- gaseous [(TaF5)2]⁺, doublet, cation of: tantalum pentafluoride dimer: ωB97X-D3(BJ) Hirshfeld charge on each Ta atom 1.04 e, least positive Hirshfeld partial charge among the fluorine atoms -0.14 e, maximum Hirshfeld atomic charge q_max(F) -0.02 e, Hirshfeld spin population per Ta atom 0.01, least positive Hirshfeld spin population of any fluorine atom 0.00, maximum Hirshfeld atomic spin population for F 0.50
- gaseous [(TaCl5)2]⁺, doublet, cation of: tantalum pentachloride dimer: ωB97X-D3(BJ) Hirshfeld charge on each Ta atom 0.56 e, least positive Hirshfeld partial charge among the chlorine atoms -0.05 e, maximum Hirshfeld atomic charge q_max(Cl) 0.02 e, Hirshfeld spin population per Ta atom 0.01, least positive Hirshfeld spin population of any chlorine atom 0.00, maximum Hirshfeld atomic spin population for Cl 0.46